| Formula | Symmetry | System | Theory | Result | experimental value |
|---|---|---|---|---|---|
| C11b Zr2Cu | - | - | r²SCAN | calculated E_gap 0.00 eV | band gap 0 eV (a metal, no gap) |
| LiCoTiO4 | No. 74 | - | r²SCAN+rVV10 | ρ 4.41 g/cc; energy above the lowest-energy combination of other phases 29 meV atom⁻¹; cohesive energy 5.72 eV per atom | - |
| Ca2IrSiI | No. 160 | wavelength: 633, thickness: 10 | r²SCAN, for the best-conducting or the mean polarisation | first plasmon energy Ep (best-conducting or mean polarisation) 2.31 eV | - |
| CaMg4O5 | No. 166 | - | a calculation of effective masses (r²SCAN on HSE06's structure, without spin-orbit coupling) | hole effective mass in the heaviest direction 2.97 mₑ; vertical energy spacing from the valence band edge to the next band below 0.10 eV; minimum interband spacing to the next-higher band over near-edge electron states 3.73 eV; minimum splitting between the top two valence bands near the VBM 0.02 eV | - |
| Ga3SbO7 | R-3c | element: Sb | a learned potential, harmonic, on a structure that the potential relaxed and DFT didn't | frequency of the softest zone-centre optic mode with a machine-learning interatomic potential (negative when imaginary) -85 cm^-1; highest zone-centre mode wavenumber from an ML force field neglecting LO/TO splitting 851 cm^-1; MLIP-predicted frequency of the softest cell-doubling mode (negative for an unstable mode) -51 cm^-1; MLIP minimum phonon frequency ω_min (negative if imaginary, otherwise 0) -85 cm^-1; upper limit of the phonon spectrum predicted by an ML potential 861 cm^-1 | - |
| Cs2KInCl6 | Fm-3m | - | the Bethe-Salpeter equation (on r²SCAN's bands) | total oscillator strength f_tot of the first bright exciton 1.63 per nm³; singlet–triplet energy gap ΔEST 210.4 meV; oscillator strength f of the lowest-energy bright exciton, maximized over light polarization 1.6 per nm³; Eb^BSE (lowest singlet exciton) 1.503 eV; energy of the first bright exciton relative to the lowest singlet exciton 430 meV; splitting between the lowest singlet and the first non-dark singlet 430 meV | - |
| Sr2TiGeO6 | No. 225 | - | r²SCANh | formation enthalpy -3.00 eV per atom | - |
| LaAu2Si2 | I4/mmm | - | r²SCAN | formation enthalpy -0.57 eV per atom | - |
| PdZr2Se2S2 | No. 6 | - | r²SCAN | V/N 22.1 Å3/atom | - |
| BiGaO3 | No. 161 | - | HSE06 | calculated E_gap 4.44 eV | - |
| KLiZn2Bi2 | No. 164 | temperature: 300 | a constant relaxation time in r²SCAN with spin-orbit coupling | intrinsic (undoped) thermoelectric power at room temperature -47 μV/K | - |
| LiSrN | No. 194 | - | r²SCAN+rVV10 | ρ 4.19 g/cc; cohesive energy 3.35 eV per atom | - |
| ordered Ge0.5Si0.5 | No. 216 | temperature: 300 | Boltzmann equation in PET-OMAD (on a structure that the potential relaxed and DFT didn't) | κ-weighted median phonon MFP (MLIP, BTE, 300 K) 843.6 nm | - |
| TiRhSn | F-43m | - | r²SCAN+rVV10 | formation enthalpy -0.63 eV per atom | - |
| Y2MgPt | No. 225 | - | r²SCAN | ρ 7.11 g/cc; energy above the lowest-energy combination of other phases 152 meV atom⁻¹; cohesive energy 4.54 eV per atom; density of states at the Fermi energy 0.42 per eV per atom | - |
| ThZr2GeO8 | I-42m | - | HSE06 | calculated E_gap 5.63 eV | - |
| Y2MnH6 | No. 225 | - | r²SCAN | V/N 9.2 Å3/atom | - |
| GeWO4 | No. 15 | - | r²SCAN+D4 | formation enthalpy -1.95 eV per atom | - |
| Rb3Sn2F7 | No. 42 | - | r²SCAN | net magnetic moment μ 0.00 μB per atom | - |
| Li2Sn4Sb3 | No. 166 | - | PBEsol | formation enthalpy -0.14 eV per atom | - |
| LuRh2As2 | No. 139 | - | r²SCAN | lowest optical phonon frequency 46 cm^-1; highest zone-centre vibrational wavenumber excluding the longitudinal-optical (LO) shift 289 cm^-1; vibrational frequency of lutetium moving in phase with its own copies 69 cm^-1 | - |
| Mg3MoN4 | Pmn21 | - | r²SCAN | formation enthalpy -1.00 eV per atom | - |
| LiY2Si2 | No. 127 | - | PBEsol | V/N 20.8 Å3/atom | - |
| ThPoTe3 | No. 129 | wavelength: 1100, thickness: 10 | r²SCAN, from the optical spectrum | free-carrier plasma frequency ωp 5.40 eV | - |